Relaxed structures from a DFT study of interstitial H in amorphous In-Y oxide (In:Y = 5:1)

They can include metastable forms and reference structures, such as a clean host or a free molecule. Learned potentials proposed many of the starting structures, and made any amorphous part.

A periodic cell (HIn50O90Y10, charge -1), relaxed in r2SCAN:
151
Lattice="12.6419 0 0 0 12.6419 0 0 0 12.6419" pbc="T T T"
Y 6.167 9.136 0.004
In 7.408 12.582 0.105
In 11.207 4.855 0.289
In 12.076 8.237 0.315
In 4.447 2.242 0.431
O 2.298 2.55 0.422
O 3.55 5.316 0.498
O 7.673 7.486 0.467
O 12.526 1.251 0.633
In 2.873 7.42 0.587
O 1.427 8.924 0.823
In 9.804 10.76 0.824
In 10.487 1.431 1.119
Y 5.707 5.851 1.126
O 10.784 6.718 1.069
O 9.947 3.516 1.224
O 8.084 1.471 1.388
In 1.788 4.394 1.351
O 4.727 8.01 1.421
In 7.744 3.519 1.481
O 6.408 10.935 1.558
In 1.594 0.89 1.756
O 5.548 3.431 1.8
O 2.089 11.457 1.866
In 4.426 11.624 1.859
O 1.673 6.412 2.045
O 3.719 0.97 2.084
In 8.838 7.243 2.274
O 12.369 4.366 2.361
O 7.556 5.552 2.396
O 9.465 9.275 2.367
O 12.101 8.47 2.605
O 9.085 11.888 2.714
In 12.296 6.451 2.986
In 7.69 10.384 3.128
O 10.512 1.623 3.191
Y 1.111 9.835 3.217
O 11.922 11.21 3.338
In 10.337 3.808 3.387
O 2.65 3.928 3.366
In 8.25 1.128 3.539
O 4.985 6.17 3.458
In 4.986 8.356 3.518
O 7.114 8.409 3.524
Y 4.485 2.385 3.634
O 8.263 3.317 3.625
O 6.204 0.808 3.719
O 1.048 1.632 3.669
O 10.227 6.072 3.661
O 4.603 10.606 3.798
In 2.943 6.013 3.954
O 2.767 8.303 4.18
In 10.802 9.561 4.152
In 6.884 4.956 4.305
In 11.039 0.08 4.514
In 0.784 3.63 4.46
O 0.868 5.839 4.619
O 5.432 3.694 4.98
O 1.765 10.992 5.026
O 11.413 3.78 5.133
In 5.632 12.093 5.144
In 1.74 0.365 5.152
O 3.756 0.874 5.195
O 12.57 9.03 5.228
O 7.375 10.838 5.186
O 9.405 8.584 5.419
O 9.134 0.765 5.499
O 7.841 6.284 5.561
In 9.935 6.61 5.691
O 5.189 8.482 5.686
In 3.395 9.831 5.703
In 7.354 8.613 5.944
O 10.596 11.043 5.885
O 12.461 0.427 6.029
O 3.09 6.057 6.155
Y 1.089 7.434 6.257
O 7.776 3.615 6.642
O 11.768 6.664 6.706
In 8.748 11.517 6.725
O 1.032 3.582 6.773
Y 0.044 10.651 6.828
O 4.628 11.17 6.808
O 6.013 0.919 6.928
In 5.72 3.118 6.941
H 5.779 5.156 6.932
In 4.816 6.846 7.005
In 9.09 2.163 7.149
In 11.787 4.574 7.053
O 1.954 9.301 7.205
In 3.938 0.587 7.332
O 1.968 0.049 7.464
O 3.657 2.889 7.593
In 7.74 5.457 7.673
O 9.778 5.637 7.741
O 6.817 7.378 7.725
O 11.002 2.683 7.824
In 2.564 4.795 7.826
O 7.595 10.056 7.807
Y 0.234 1.503 7.938
O 8.627 0.396 8.221
O 1.518 6.672 8.435
O 4.386 8.333 8.515
O 11.944 9.168 8.471
In 5.449 10.155 8.545
O 4.444 5.653 8.934
O 12.435 12.114 8.949
O 5.99 2.765 9.014
In 6.648 0.764 9.061
O 12.056 5.054 9.145
Y 11.025 7.238 9.054
Y 2.315 8.664 9.325
O 4.279 0.639 9.442
O 8.786 2.85 9.405
O 3.528 10.658 9.579
In 1.864 12.109 9.634
In 3.668 2.594 9.709
In 5.895 7.153 9.675
O 1.58 1.711 9.768
In 10.522 3.824 9.762
O 7.347 5.517 9.792
O 9.83 11.19 9.862
O 6.338 11.545 9.902
O 2.349 4.301 9.975
In 8.252 9.889 10.024
O 9.228 7.978 10.154
In 11.713 10.401 10.169
Y 9.681 0.715 10.308
O 6.375 9.032 10.423
In 0.896 5.829 10.454
In 7.09 3.473 10.62
O 1.129 10.199 10.607
O 11.341 2.171 10.795
O 7.593 1.23 11.024
In 3.915 5.377 11.016
O 12.232 7.389 11.003
O 2.532 7.119 11.144
In 4.507 11.869 11.069
O 10.083 5.23 11.224
O 4.798 3.357 11.328
In 8.416 6.434 11.445
In 0.678 2.268 11.581
O 5.401 6.759 11.689
O 2.431 12.525 11.663
O 0.455 4.447 12.147
O 8.039 10.533 12.215
O 11.373 10.059 12.319
O 7.336 4.588 12.376
O 9.805 0.007 12.463
In 1.989 10.666 12.501
O 5.329 0.383 12.632
O 4.158 10.392 12.618

A periodic cell (HIn50O90Y10, charge -1), relaxed in HSE06:
151
Lattice="12.6419 0 0 0 12.6419 0 0 0 12.6419" pbc="T T T"
Y 6.177 9.142 0.002
In 7.388 12.594 0.13
In 11.222 4.848 0.322
In 12.083 8.236 0.297
In 4.441 2.246 0.432
O 7.693 7.482 0.438
O 2.291 2.543 0.451
O 3.546 5.318 0.483
In 2.872 7.413 0.579
O 12.527 1.262 0.669
O 1.427 8.917 0.8
In 9.78 10.748 0.805
Y 5.701 5.845 1.1
O 10.806 6.724 1.062
In 10.49 1.409 1.169
O 9.963 3.495 1.245
O 8.071 1.475 1.407
In 1.793 4.397 1.351
O 4.729 8.007 1.401
In 7.748 3.518 1.482
O 6.399 10.941 1.56
In 1.597 0.899 1.793
O 5.545 3.423 1.794
O 2.071 11.463 1.849
In 4.416 11.621 1.852
O 1.681 6.41 2.033
O 3.728 0.963 2.093
O 12.373 4.392 2.341
In 8.843 7.244 2.252
O 7.547 5.563 2.377
O 9.456 9.274 2.359
O 12.111 8.474 2.61
O 9.059 11.889 2.704
In 12.304 6.46 2.982
In 7.683 10.391 3.126
O 10.507 1.611 3.226
Y 1.097 9.854 3.23
In 10.341 3.807 3.395
O 2.65 3.942 3.371
O 4.973 6.182 3.445
O 11.908 11.212 3.379
In 4.978 8.363 3.504
O 7.095 8.43 3.512
In 8.249 1.137 3.555
Y 4.501 2.377 3.641
O 8.272 3.332 3.618
O 10.23 6.08 3.647
O 1.079 1.641 3.704
O 6.214 0.819 3.753
O 4.597 10.615 3.785
In 2.943 6.026 3.947
In 10.8 9.556 4.148
O 2.776 8.323 4.165
In 6.867 4.976 4.279
In 0.809 3.646 4.478
In 11.029 0.074 4.557
O 0.886 5.859 4.601
O 5.467 3.68 4.979
O 1.764 11.001 5.032
O 11.443 3.811 5.111
In 5.616 12.087 5.139
In 1.738 0.368 5.193
O 3.754 0.878 5.2
O 12.564 9.03 5.232
O 7.362 10.84 5.185
O 9.391 8.577 5.389
O 9.127 0.769 5.519
O 7.838 6.275 5.538
In 9.933 6.616 5.673
O 5.185 8.483 5.675
In 3.386 9.832 5.699
In 7.346 8.609 5.92
O 10.571 11.036 5.902
O 12.455 0.416 6.055
O 3.095 6.077 6.155
Y 1.087 7.432 6.254
O 7.788 3.606 6.705
O 11.777 6.651 6.677
In 8.726 11.521 6.724
O 1.036 3.609 6.774
Y 0.015 10.627 6.824
O 4.618 11.172 6.797
O 6.011 0.923 6.945
H 5.781 5.166 6.918
In 5.737 3.122 6.952
In 11.785 4.576 7.049
In 4.817 6.862 7.006
In 9.091 2.15 7.187
O 1.949 9.295 7.202
In 3.954 0.606 7.332
O 1.985 0.116 7.471
O 3.683 2.918 7.607
In 7.745 5.476 7.658
O 9.769 5.694 7.699
O 6.815 7.381 7.708
O 11.005 2.701 7.805
In 2.573 4.809 7.815
O 7.594 10.062 7.812
Y 0.215 1.484 7.975
O 8.621 0.386 8.238
O 1.513 6.681 8.431
O 4.406 8.351 8.517
O 11.905 9.169 8.464
In 5.45 10.167 8.533
O 4.449 5.686 8.93
O 12.474 12.073 8.927
O 6.015 2.758 9.027
Y 11.025 7.237 9.03
In 6.641 0.762 9.074
O 12.025 5.067 9.142
Y 2.339 8.659 9.316
O 4.271 0.651 9.44
O 8.823 2.831 9.452
O 3.523 10.664 9.57
In 1.875 12.096 9.621
In 3.639 2.591 9.708
In 5.909 7.155 9.67
O 1.574 1.71 9.79
In 10.562 3.789 9.797
O 7.365 5.524 9.784
O 2.349 4.324 9.945
O 9.837 11.178 9.898
O 6.306 11.544 9.89
In 8.267 9.868 10.014
O 9.241 7.961 10.148
In 11.723 10.391 10.164
Y 9.655 0.694 10.343
In 0.889 5.826 10.441
O 6.404 9.02 10.431
In 7.111 3.477 10.608
O 1.131 10.175 10.604
O 11.387 2.094 10.719
O 7.584 1.21 11.035
In 3.911 5.378 11.001
O 12.217 7.361 10.998
O 2.526 7.11 11.141
In 4.5 11.877 11.062
O 4.751 3.349 11.32
O 10.065 5.157 11.274
In 8.439 6.419 11.431
In 0.674 2.24 11.605
O 2.425 12.499 11.64
O 5.402 6.738 11.672
O 0.444 4.42 12.133
O 8.024 10.556 12.214
O 11.347 10.039 12.311
O 7.324 4.56 12.371
O 9.809 0.017 12.497
In 1.999 10.656 12.492
O 5.317 0.393 12.623
O 4.165 10.406 12.614

A periodic cell (HIn50O90Y10, charge -1), relaxed in r2SCAN:
151
Lattice="12.6419 0 0 0 12.6419 0 0 0 12.6419" pbc="T T T"
O 5.221 0.419 0.04
O 4.207 10.419 0.032
In 12.161 8.18 0.117
Y 6.203 9.133 0.115
In 9.744 10.574 0.074
In 7.326 -0.001 0.214
In 11.204 4.793 0.336
O 7.739 7.492 0.29
O 2.229 2.494 0.471
In 2.817 7.375 0.49
In 4.386 2.269 0.578
O 3.522 5.247 0.591
O 12.481 1.175 0.732
O 1.437 8.921 0.731
O 10.878 6.76 0.997
In 10.457 1.392 1.239
Y 5.663 5.851 1.169
O 4.628 7.968 1.242
O 9.902 3.506 1.301
In 1.709 4.358 1.357
O 8.088 1.437 1.56
In 7.723 3.488 1.562
O 6.5 11.226 1.63
O 2.116 11.484 1.811
In 4.43 11.733 1.846
In 1.561 0.901 1.871
O 5.559 3.471 1.904
O 1.568 6.434 1.918
O 9.476 9.567 1.888
In 8.905 7.526 2.142
O 7.735 5.691 2.236
O 3.703 1.062 2.251
O 12.317 4.396 2.321
O 12.069 8.638 2.492
O 6.912 8.605 2.576
In 12.255 6.568 2.86
Y 1.137 9.9 3.111
In 7.758 10.431 3.129
H 7.571 5.761 3.198
O 10.477 1.712 3.292
O 4.845 6.281 3.296
In 10.325 3.918 3.435
O 2.614 3.959 3.354
In 4.968 8.416 3.375
O 9.238 11.892 3.372
O 12.127 11.419 3.454
O 10.258 6.218 3.644
In 8.25 1.174 3.705
O 8.24 3.389 3.71
In 10.692 9.954 3.725
O 4.555 10.646 3.743
O 1.001 1.644 3.75
Y 4.547 2.507 3.806
In 2.853 6.084 3.811
O 6.203 0.937 3.88
O 2.716 8.372 4.112
O 9.059 8.687 4.423
In 0.766 3.671 4.463
O 0.789 5.924 4.504
In 10.988 0.196 4.629
In 7.213 4.812 5.011
O 1.684 10.925 5.036
O 11.41 3.792 5.15
In 5.582 12.082 5.141
In 1.701 0.326 5.188
O 3.726 0.832 5.191
O 12.148 8.832 5.233
O 7.288 10.793 5.225
O 5.373 3.82 5.316
In 10.485 7.395 5.43
O 5.351 8.508 5.51
In 3.374 9.818 5.648
O 9.072 0.928 5.684
O 10.484 11.03 5.901
O 3.017 6.059 5.988
O 12.446 0.384 6.106
Y 1.082 7.365 6.237
In 7.546 8.707 6.174
O 1.067 3.551 6.641
In 4.789 6.847 6.682
Y 12.566 10.636 6.711
In 8.654 11.649 6.677
O 11.811 6.544 6.834
O 4.588 11.107 6.804
O 7.722 3.849 6.939
O 6.036 0.911 7.003
In 11.752 4.471 7.105
O 9.229 7.609 7.057
O 1.907 9.231 7.132
In 3.962 0.599 7.317
In 5.587 3.378 7.311
In 8.963 2.207 7.368
O 1.984 0.047 7.48
O 6.703 7.166 7.51
O 3.565 2.733 7.691
In 2.597 4.708 7.691
O 10.952 2.52 7.821
In 8.229 5.77 7.796
O 7.549 10.09 7.832
Y 0.266 1.575 7.974
O 4.747 5.274 8.152
O 8.603 0.312 8.347
O 10.113 5.258 8.358
O 1.571 6.566 8.355
O 4.332 8.13 8.398
O 11.899 9.24 8.35
In 5.338 10.049 8.561
Y 10.892 7.382 8.904
O 12.428 12.149 8.95
In 6.596 0.674 9.096
O 12.517 4.282 9.145
O 5.941 2.665 9.197
Y 2.278 8.576 9.271
O 4.213 0.527 9.454
O 8.801 2.758 9.52
In 5.81 6.979 9.531
O 3.536 10.515 9.603
In 1.9 12.056 9.571
In 3.574 2.458 9.827
In 10.597 3.764 9.819
O 7.379 5.496 9.752
O 1.531 1.692 9.863
O 2.576 4.353 9.868
O 6.285 11.447 9.888
In 8.105 9.854 9.952
In 11.772 10.444 10.045
O 9.184 7.997 10.14
O 9.796 11.084 10.222
In 0.877 5.685 10.313
O 6.269 8.863 10.342
Y 9.621 0.693 10.405
O 1.171 10.142 10.508
In 7.123 3.41 10.697
O 12.259 7.324 10.783
O 11.213 2.112 11.024
O 7.522 1.179 11.099
O 2.52 6.993 11.073
In 4.519 11.818 11.094
In 3.884 5.22 11.172
O 10.109 5.161 11.282
O 4.728 3.253 11.423
In 8.439 6.374 11.383
O 5.404 6.514 11.554
O 2.435 12.47 11.596
In 0.583 2.188 11.656
O 0.46 4.407 12.13
O 7.797 10.56 12.054
O 11.606 10.052 12.155
O 7.323 4.518 12.429
In 2.005 10.656 12.442
O 9.667 12.639 12.592

A periodic cell (HIn50O90Y10, charge -1), relaxed in HSE06:
151
Lattice="12.6419 0 0 0 12.6419 0 0 0 12.6419" pbc="T T T"
O 5.229 0.422 0.036
O 4.224 10.436 0.045
Y 6.237 9.154 0.149
In 9.744 10.575 0.119
In 7.33 0.016 0.223
O 7.793 7.513 0.289
In 11.227 4.785 0.352
O 2.218 2.487 0.497
In 2.827 7.365 0.483
In 4.378 2.26 0.571
O 3.511 5.234 0.569
O 1.424 8.9 0.681
O 12.473 1.195 0.754
O 11.016 6.765 0.964
Y 5.63 5.821 1.139
O 4.644 7.96 1.205
In 10.455 1.385 1.276
O 9.916 3.506 1.318
In 1.714 4.358 1.363
O 8.093 1.447 1.57
In 7.723 3.493 1.568
O 6.517 11.242 1.631
O 2.088 11.488 1.786
In 4.445 11.735 1.845
In 1.558 0.907 1.887
O 5.549 3.447 1.896
O 1.599 6.432 1.917
O 9.472 9.567 1.917
O 3.709 1.044 2.242
O 7.675 5.715 2.243
In 8.856 7.546 2.197
O 12.335 4.406 2.321
O 6.902 8.642 2.573
O 12.091 8.662 2.564
In 12.277 6.595 2.828
Y 1.134 9.93 3.108
In 7.754 10.456 3.15
H 7.436 5.792 3.181
O 10.482 1.705 3.318
O 4.822 6.294 3.256
In 10.341 3.915 3.43
O 2.611 3.974 3.362
In 4.965 8.412 3.366
O 9.218 11.91 3.387
O 12.102 11.41 3.498
O 10.257 6.245 3.595
In 8.243 1.184 3.718
O 8.259 3.397 3.699
In 10.699 9.925 3.739
O 4.569 10.65 3.73
O 1.044 1.652 3.769
Y 4.55 2.476 3.808
In 2.852 6.096 3.808
O 6.205 0.923 3.899
O 2.741 8.405 4.086
O 9.051 8.68 4.426
In 0.779 3.689 4.465
O 0.797 5.957 4.486
In 10.958 0.179 4.659
In 7.23 4.787 5.024
O 1.676 10.931 5.037
O 11.431 3.846 5.131
In 1.691 0.328 5.218
O 3.719 0.818 5.2
O 7.283 10.793 5.24
In 5.573 12.071 5.156
O 5.412 3.756 5.314
O 12.109 8.823 5.291
In 10.477 7.365 5.41
O 5.376 8.486 5.497
In 3.357 9.818 5.638
O 9.053 0.935 5.698
O 10.45 11.042 5.926
O 3.032 6.089 5.978
O 12.437 0.375 6.117
Y 1.069 7.353 6.24
In 7.543 8.703 6.186
O 1.078 3.578 6.635
In 4.793 6.874 6.704
Y 12.527 10.61 6.688
In 8.626 11.663 6.694
O 11.801 6.527 6.821
O 4.571 11.079 6.797
O 6.033 0.849 7.018
O 7.735 3.846 6.961
O 9.22 7.585 7.026
In 11.756 4.462 7.11
O 1.907 9.21 7.124
In 3.969 0.608 7.319
In 5.591 3.402 7.325
In 8.967 2.206 7.388
O 1.995 0.09 7.498
O 6.71 7.166 7.536
O 3.588 2.738 7.695
In 2.615 4.716 7.664
O 10.954 2.531 7.79
In 8.229 5.765 7.807
O 7.542 10.084 7.843
Y 0.244 1.553 8.002
O 4.749 5.277 8.118
O 1.583 6.566 8.338
O 11.869 9.266 8.343
O 8.589 0.329 8.356
O 10.114 5.268 8.376
O 4.354 8.138 8.425
In 5.335 10.063 8.569
Y 10.874 7.404 8.852
O 12.451 12.149 8.959
In 6.587 0.678 9.106
O 12.509 4.265 9.14
O 5.98 2.674 9.193
Y 2.286 8.571 9.26
O 4.224 0.539 9.454
O 8.825 2.76 9.537
In 5.84 7.003 9.551
O 3.531 10.516 9.604
In 1.901 12.04 9.565
In 3.535 2.447 9.816
In 10.604 3.775 9.832
O 2.579 4.363 9.828
O 7.399 5.513 9.768
O 1.517 1.689 9.887
O 6.271 11.452 9.889
In 8.113 9.86 9.963
In 11.761 10.463 10.03
O 9.188 7.999 10.12
O 9.791 11.108 10.188
In 0.881 5.669 10.274
Y 9.605 0.693 10.424
O 6.291 8.871 10.375
O 1.16 10.122 10.508
In 7.151 3.418 10.69
O 12.25 7.288 10.693
O 11.229 2.087 10.975
O 7.526 1.181 11.107
O 2.499 6.981 11.075
In 4.52 11.827 11.094
In 3.863 5.202 11.156
O 10.082 5.117 11.331
O 4.666 3.228 11.407
In 8.472 6.396 11.379
O 5.389 6.469 11.527
O 2.447 12.439 11.572
In 0.567 2.19 11.672
O 0.463 4.392 12.122
O 11.548 10 12.111
O 7.82 10.575 12.06
O 7.3 4.49 12.437
In 2.031 10.64 12.432
In 12.202 8.152 12.629
O 9.681 12.636 12.619

A periodic cell (HIn50O90Y10, charge -1), relaxed in r2SCAN:
151
Lattice="12.6419 0 0 0 12.6419 0 0 0 12.6419" pbc="T T T"
O 5.241 0.394 0.04
O 4.233 10.395 0.025
In 12.177 8.133 0.062
Y 6.199 9.101 0.113
In 9.73 10.515 0.199
In 7.346 12.636 0.227
In 11.236 4.723 0.332
O 7.65 7.336 0.426
In 4.4 2.252 0.548
O 2.25 2.468 0.454
In 2.82 7.331 0.498
O 3.552 5.213 0.591
O 12.5 1.158 0.718
O 1.438 8.884 0.711
O 11.041 6.671 0.997
Y 5.723 5.844 1.143
In 10.469 1.404 1.193
O 4.62 7.941 1.264
O 9.879 3.534 1.378
In 1.739 4.32 1.365
O 8.087 1.484 1.57
In 7.706 3.539 1.622
O 6.519 11.197 1.626
O 2.119 11.458 1.792
In 4.447 11.726 1.831
In 1.571 0.879 1.864
O 5.549 3.43 1.897
O 9.414 9.398 1.932
O 1.605 6.393 1.951
O 3.707 1.041 2.225
O 12.362 4.317 2.345
In 8.693 7.359 2.387
O 7.521 5.519 2.534
O 12.087 8.614 2.519
O 6.835 8.562 2.676
In 12.256 6.537 2.84
Y 1.143 9.88 3.096
In 7.745 10.373 3.135
O 10.493 1.649 3.258
O 4.838 6.283 3.339
O 9.257 11.803 3.297
O 2.631 3.937 3.372
In 4.865 8.473 3.384
O 12.118 11.357 3.449
In 10.399 3.866 3.462
In 8.276 1.042 3.673
O 10.254 6.139 3.665
In 10.69 9.866 3.71
O 4.533 10.656 3.727
O 1.018 1.6 3.757
Y 4.566 2.457 3.789
In 2.816 6.063 3.831
O 6.224 0.879 3.852
O 8.341 3.256 3.92
O 2.708 8.353 4.088
O 9.05 8.584 4.438
In 0.79 3.629 4.478
In 6.577 5.615 4.518
O 0.756 5.894 4.52
In 11.008 0.14 4.611
H 8.026 3.486 4.82
O 1.67 10.877 5.049
In 5.591 12.043 5.141
In 1.71 0.279 5.199
O 3.736 0.789 5.166
O 11.438 3.709 5.191
O 5.416 3.893 5.159
O 7.296 10.746 5.221
O 12.135 8.773 5.267
In 10.508 7.329 5.455
O 5.242 8.547 5.551
O 9.101 0.853 5.66
In 3.348 9.8 5.705
O 10.467 10.965 5.867
O 3.017 6.062 5.986
O 12.446 0.324 6.108
In 7.54 8.64 6.175
Y 1.071 7.323 6.267
O 1.087 3.519 6.662
In 4.781 6.87 6.742
Y 12.526 10.579 6.715
In 8.659 11.602 6.688
O 7.805 3.818 6.756
O 4.587 11.104 6.823
O 6.069 0.885 6.941
O 11.819 6.491 6.878
In 11.758 4.42 7.14
O 9.219 7.516 7.054
In 5.69 3.409 7.156
O 1.878 9.198 7.168
In 3.993 0.605 7.291
In 8.977 2.182 7.338
O 2.015 0.054 7.475
O 3.65 2.736 7.606
O 6.715 7.174 7.577
In 2.645 4.68 7.662
In 8.19 5.671 7.72
O 7.559 10.043 7.832
O 10.958 2.46 7.852
Y 0.28 1.539 7.965
O 4.783 5.24 8.109
O 8.604 0.301 8.328
O 10.087 5.208 8.357
O 1.603 6.525 8.361
O 11.818 9.217 8.356
O 4.337 8.116 8.456
In 5.348 10.036 8.565
Y 10.829 7.345 8.924
O 12.449 12.122 8.956
In 6.602 0.674 9.06
O 5.982 2.683 9.089
O 12.506 4.216 9.18
Y 2.275 8.541 9.302
O 4.265 0.525 9.434
O 8.792 2.724 9.51
In 5.866 6.976 9.557
O 3.537 10.503 9.608
In 1.911 12.03 9.561
O 7.404 5.461 9.748
O 1.561 1.674 9.847
In 3.633 2.462 9.751
In 10.569 3.74 9.838
O 2.61 4.327 9.841
O 6.308 11.438 9.872
In 8.116 9.848 9.974
In 11.752 10.425 10.053
O 9.165 7.975 10.23
O 9.789 11.099 10.163
In 0.886 5.644 10.291
Y 9.606 0.674 10.406
O 6.275 8.863 10.389
O 1.156 10.113 10.519
In 7.102 3.392 10.672
O 12.282 7.301 10.724
O 7.513 1.156 11.092
O 11.167 2.127 11.132
O 2.521 6.95 11.084
In 4.542 11.808 11.082
In 3.896 5.194 11.17
O 10.118 5.149 11.304
O 4.775 3.228 11.381
In 8.422 6.327 11.439
In 0.601 2.174 11.634
O 5.412 6.498 11.553
O 2.463 12.439 11.581
O 0.497 4.375 12.127
O 7.82 10.509 12.078
O 11.552 10 12.155
O 7.332 4.489 12.425
In 2.031 10.624 12.432
O 9.643 12.59 12.623

A periodic cell (HIn50O90Y10, charge -1), relaxed in HSE06:
151
Lattice="12.6419 0 0 0 12.6419 0 0 0 12.6419" pbc="T T T"
O 5.249 0.398 0.035
O 4.244 10.413 0.04
O 9.658 12.579 0.013
Y 6.224 9.126 0.143
In 7.355 0.011 0.236
In 9.735 10.505 0.26
In 11.273 4.718 0.352
O 7.661 7.333 0.433
In 4.4 2.247 0.54
O 2.25 2.463 0.476
In 2.835 7.321 0.497
O 3.558 5.201 0.576
O 12.492 1.19 0.741
O 1.423 8.861 0.665
O 11.261 6.692 0.914
Y 5.715 5.836 1.12
In 10.467 1.387 1.238
O 4.633 7.938 1.24
O 9.899 3.531 1.385
In 1.752 4.322 1.368
O 8.095 1.496 1.583
In 7.712 3.546 1.618
O 6.536 11.217 1.619
O 2.084 11.466 1.768
In 4.46 11.731 1.826
In 1.57 0.89 1.879
O 5.552 3.405 1.888
O 1.655 6.389 1.96
O 9.401 9.404 1.981
O 3.713 1.025 2.215
O 12.381 4.334 2.332
O 7.489 5.522 2.533
In 8.617 7.386 2.45
O 12.098 8.642 2.649
O 6.814 8.609 2.673
In 12.295 6.579 2.802
Y 1.132 9.917 3.106
In 7.731 10.408 3.154
O 10.5 1.65 3.287
O 4.824 6.297 3.32
O 9.232 11.828 3.317
O 2.63 3.95 3.379
In 10.422 3.876 3.449
In 4.852 8.479 3.382
O 12.087 11.357 3.504
O 10.261 6.166 3.601
In 8.265 1.061 3.691
O 4.549 10.664 3.703
O 1.059 1.607 3.776
Y 4.569 2.427 3.786
In 2.816 6.073 3.832
In 10.68 9.854 3.755
O 6.223 0.865 3.874
O 8.366 3.267 3.909
O 2.717 8.388 4.069
In 0.806 3.645 4.481
In 6.531 5.609 4.515
O 0.762 5.924 4.502
O 9.026 8.569 4.459
In 10.979 0.138 4.649
H 8.035 3.513 4.793
O 5.435 3.85 5.148
O 1.665 10.883 5.06
In 1.697 0.282 5.231
O 3.727 0.778 5.173
O 11.462 3.767 5.167
O 7.283 10.744 5.236
In 5.574 12.029 5.154
In 10.504 7.288 5.426
O 12.086 8.763 5.356
O 5.23 8.544 5.55
O 9.079 0.864 5.676
In 3.326 9.787 5.709
O 10.427 10.979 5.885
O 3.027 6.089 5.976
O 12.437 0.319 6.128
In 7.538 8.634 6.191
Y 1.055 7.307 6.271
O 1.098 3.538 6.653
Y 12.485 10.556 6.698
In 8.624 11.619 6.703
O 7.806 3.821 6.787
In 4.781 6.895 6.763
O 4.559 11.08 6.821
O 11.807 6.465 6.866
O 6.065 0.807 6.952
O 9.21 7.475 7.019
In 11.757 4.405 7.143
In 5.69 3.439 7.16
O 1.87 9.174 7.171
In 3.998 0.611 7.292
In 8.971 2.187 7.358
O 2.022 0.098 7.494
O 3.674 2.735 7.609
In 2.666 4.68 7.628
O 6.72 7.173 7.596
In 8.188 5.663 7.742
O 10.955 2.47 7.809
O 7.55 10.035 7.843
Y 0.263 1.53 7.998
O 4.784 5.236 8.062
O 8.586 0.32 8.335
O 1.626 6.512 8.339
O 10.09 5.214 8.381
O 11.769 9.257 8.351
O 4.355 8.122 8.486
In 5.338 10.051 8.572
Y 10.794 7.374 8.855
O 12.476 12.131 8.975
In 6.591 0.67 9.065
O 6.018 2.68 9.073
O 12.505 4.172 9.167
Y 2.276 8.527 9.296
O 4.273 0.531 9.433
O 8.813 2.729 9.531
In 5.897 7.008 9.579
O 3.524 10.5 9.612
In 1.914 12.015 9.557
In 3.606 2.451 9.741
O 2.628 4.335 9.803
O 7.408 5.471 9.764
O 1.561 1.674 9.87
In 10.575 3.75 9.855
O 6.29 11.439 9.877
In 8.125 9.85 9.992
In 11.736 10.458 10.036
O 9.776 11.126 10.116
In 0.897 5.606 10.236
O 9.157 7.961 10.214
Y 9.588 0.675 10.422
O 6.293 8.874 10.425
O 1.136 10.079 10.53
O 12.29 7.258 10.575
In 7.111 3.392 10.662
O 7.514 1.156 11.102
O 11.194 2.087 11.063
O 2.488 6.932 11.096
In 4.539 11.816 11.084
In 3.88 5.177 11.163
O 4.739 3.208 11.362
O 10.1 5.107 11.36
In 8.439 6.327 11.445
O 5.393 6.466 11.527
In 0.591 2.171 11.645
O 2.469 12.407 11.559
O 0.508 4.354 12.109
O 11.486 9.944 12.102
O 7.853 10.508 12.089
O 7.317 4.47 12.422
In 2.051 10.61 12.428
In 12.259 8.106 12.486
